Calculated properties

Bi31 O32 Os1 Se16 [P4mm] was studied in r²SCAN, where its maximum on-site magnetic moment equals 2.89 μB, its magnetisation μ0M equals 0.00 T and its ferromagnetic stabilization energy relative to the lowest competing magnetic order equals -6 meV per magnetic atom.
murdochite-type Ni₆MnO₈ was studied in r²SCAN (remark: the magnetic order is undecided), where its maximum on-site magnetic moment equals 2.55 μB, its magnetisation μ0M equals 0.25 T and its ferromagnetic stabilization energy relative to the lowest competing magnetic order equals -144 meV per magnetic atom.
In11 Mo12 O48 Y1 [Cmmm] was studied in r²SCAN+U (remark: the magnetic order is undecided), where its maximum on-site magnetic moment equals 0.56 μB and its magnetisation μ0M equals 0.08 T.
Within HSE06, Mn1 O8 P2 Sn1 [P2₁/m] is found to have a maximum on-site magnetic moment of 4.17 μB, a magnetisation μ0M of 0.00 T and a ferromagnetic stabilization energy relative to the lowest competing magnetic order of -3 meV per magnetic atom.